Calculated properties

Re at the Ti position in rutile titania (spin-polarized, total moment 0 μB at charge state +3 and 1 μB at charge state +2) was studied in HISS (remark: depends on the cell's size; from an extrapolated curve; such barriers missed their lab check, and real ones can be far lower), where its classical capture barrier from the configuration-coordinate curves (electron capture at charge +3) equals 0.25 eV.

The reaction O-GaMe2* + OH → O-GaMe(OH)* + Me (ligand's substitution by a radical; following O-H* + GaMe3 → O-GaMe2* + CH4; the grafted Ga is bonded to one O and one OH of the surface) on hydroxylated β-Ga₂O₃(010) with 5.8 terminal and 5.8 bridging OH/nm² (slab model with a 1.37 nm² lateral cell) was studied in HSE06-D3(BJ)//r2SCAN+rVV10 (remark: not checked against measurements), where its reaction energy (from the separated reactants to the separated products) equals -1.44 eV, its reaction energy (from the separated reactants to the separated products, at the best site found) equals -2.06 eV, its reaction energy (from the separated reactants to the adsorbed products, before desorption) equals -1.58 eV and its desorption energy of the gaseous product equals 0.14 eV.

An In atom (bonded to 6 O at 2.11 to 2.38 Å) (the higher in coupling of 2 such) in amorphous In-Ga-Zn oxide (In:Ga:Zn = 1:2:1) (defect-free, quenched sample 7) was studied in r2SCAN with semicore states (remark: such values missed their lab check, which had only other elements; a learned potential made the glass; the sign means little, as η is near 1), where its quadrupole coupling C_Q of ¹¹⁵In equals 181 MHz.

Within LAK on r2SCAN geometries, GaP (F-43m) with Sc on 3.12% of the Ga sites (7.7×10²⁰ cm⁻³) (periodic array of neutral dopants, at the undoped r2SCAN lattice, no spin-orbit coupling) (remark: the same calculation in HSE06 missed its lab check) is found to have a calculated change in the band gap on doping (between the host-like band edges) of -0.115 eV.

An O atom (bonded to 1 Ga and 3 Zn; 2.88 Å from the defect) at interstitial H (charge -1; as H on metal; nearest metals Zn at 1.6 Å, Zn at 1.7 Å, Ga at 2.5 Å, Zn at 2.9 Å and Zn at 2.9 Å) in Ga-Zn-O in the amorphous phase (Ga:Zn at. ratio 1:2) was studied in DFT (r2SCAN) (remark: such values missed their lab check; a learned potential made the glass; usually not the lowest form at this charge; includes a lasting rearrangement of the glass), where its quadrupole coupling C_Q of ¹⁷O equals -2.75 MHz and its field-gradient asymmetry η equals 0.77.

bilayer MoSSe in AbA/AbA stacking with the S planes facing (bottom layer Se-Mo-S, top layer S-Mo-Se, read upward) (layers pressed together at 1 GPa, registry given from bottom to top, anions as capital letters) was studied in rev-vdW-DF2 (remark: not checked against measurements; sensitive to the choice of valence shells), where its energy (enthalpy) relative to AbA BcB stacking equals 113.95 meV per unit cell and its interlayer spacing between the facing atomic planes equals 3.481 Å.

A free-standing 1.13 nm thick (101) film of W2N (space group I41/amd) (18 atomic layers, both faces W-terminated and cut 0.94 Å above the next N/W layer, 300 K, current along [1-1-1]) was studied in RPBE on rescaled r2SCAN geometries (remark: not checked against measurements; functionals differ widely on its moments), where its ballistic conductance per width (Fermi level shifted by -0.2 eV) equals 5.47 G₀/nm, its ballistic conductance per width (Fermi level shifted by -0.1 eV) equals 6.10 G₀/nm, its ballistic conductance per width (Fermi level shifted by +0.1 eV) equals 5.85 G₀/nm and its ballistic conductance per width (Fermi level shifted by +0.2 eV) equals 5.52 G₀/nm.

Within rev-vdW-DF2, the band of the bend of SiH bonded to C and two Si (mixed with the C-Si stretch of SiH bonded to C and two Cl; skeletal bend at C bonded to four Si; the higher in wavenumber of 2 such; one mode per cell) at the reacting site after the step SiH2Cl2(g) → SiHCl2* + H* (at the two atoms of one dimer (bare Si and bare C)) on clean Si(001)-(2×1) surface (computational cell 2.4 nm² in area) (remark: not checked against measurements; the product may have lower forms) is found to have an infrared intensity (per cell, field normal to the surface) of 3.9 km/mol.

the aqueous-phase attack of the HF₂⁻ ion that cleaves the Si–N bond of Si(NH₂)₃-NH₂ (a cluster representing silicon nitride) (1 M etchant, 6 more waters treated explicitly, associative channel) was studied in ωB97M-V/SMD//B3LYP-D4 (remark: this method missed its lab check), where its Gibbs energy of the reactant complex relative to the separated reactants (25 °C) equals 0.7 kJ/mol, its Gibbs energy of the first transition state relative to the separated reactants (Si-F forms, 25 °C) equals 20.3 kJ/mol, its Gibbs energy of the intermediate relative to the separated reactants (adduct, 25 °C) equals -33.2 kJ/mol, its Gibbs energy of the second transition state relative to the separated reactants (Si-N breaks, 25 °C) equals -10.5 kJ/mol and its Gibbs energy of the product complex relative to the separated reactants (25 °C) equals -47.9 kJ/mol.

the dissociation of adsorbed H₂O₂ into adsorbed OOH and H on PF₃-precovered Rh(111) (3.0 PF₃ per nm²) (slab area 1.01 × 10⁻¹⁴ cm² per cell) was studied in harmonic transition-state theory on optB88-vdW//rev-vdW-DF2 (remark: the same calculation in rev-vdW-DF2 missed its lab check on clean surfaces' barriers; only an estimate, as no saddle converged; further bonds break past the saddle), where its log10 of the forward rate constant in s⁻¹ (200 °C) equals 8.4, its log10 of the forward rate constant in s⁻¹ (300 °C) equals 9.0 and its log10 of the forward rate constant in s⁻¹ (400 °C) equals 9.4.

Vacancy-assisted Cu migration in IrAl (space group Pm3̄m, cubic) (substitutional on the Al site, paired with V_Al) was studied in optB86b-vdW on r2SCAN geometries (remark: the same calculation in r2SCAN missed its lab check; may not be converged with the cell's size; an upper bound), where its activation energy of diffusion at a fixed vacancy concentration equals 2.47 eV.

An O atom (bonded to 3 In and 1 Ga; 3.67 Å from the defect) at two interstitial H from a split H2 (charge 0; as one H on metal and a hydroxyl; the metals nearest to either H are In at 1.9 Å, In at 2.0 Å, In at 2.5 Å, In at 2.6 Å and In at 2.7 Å) in amorphous In-Ga-Zn oxide (In:Ga:Zn = 10:1:1) was studied in HSE06 on r2SCAN geometries (remark: such values missed their lab check; a learned potential made the glass), where its quadrupole coupling C_Q of ¹⁷O equals -2.11 MHz.

Within rev-vdW-DF2//r2SCAN+rVV10, CO adsorbed on a fluorinated MgO(111) surface with 13.1 F per nm² in bridging sites (non-dissociative adsorption, θ = 1.09 nm⁻²) (remark: not checked against measurements) is found to have an adsorption energy (negative if bound) of -0.08 eV.

a •Si≡C_3 centre near the polar-face 4H-SiC/SiO₂ interface (0.8 Å into the 4H-SiC from interface 1, the Si face, (0001), of 4H-SiC against SiO2, total charge 0, reaction: Si• + H2S → Si-SH + H) was studied in DFT (r2SCAN) (remark: one path at one site in one model; the end is hardly a minimum; not checked against measurements), where its reaction energy (final less initial state) equals 1.58 eV.

SiHCl adsorbed on Co/Si-terminated CoSi(100) precovered with 13.7 Si per nm² (1.17 nm² cell) was studied in rev-vdW-DF2 (remark: this method missed its lab check on clean surfaces), where its formation energy (against SiH4(g), HCl(g) and H2(g)) equals -1.28 eV and its change in adsorption energy from the clean surface (positive if weaker) equals 0.52 eV.

An O atom (of a hydroxyl; neighbours Zn at 2.09 Å (which has 3 O), In at 2.33 Å (6 O), In at 2.35 Å (6 O); H at 0.982 Å; 0.98 Å from the defect) at interstitial H (charge -1; as a hydroxyl; nearest metals Zn at 2.4 Å, Zn at 2.6 Å, In at 2.7 Å, In at 2.8 Å and In at 2.8 Å) in amorphous In-Zn oxide (In:Zn = 2:1) was studied in LAK on r2SCAN geometries (remark: such values missed their lab check; a learned potential made the glass; it may ionize in a larger cell; metals trap two of the electrons, and in HSE06 such forms are almost never as stable as charge +1), where its quadrupole coupling C_Q of ¹⁷O equals -5.50 MHz and its field-gradient asymmetry η equals 0.28.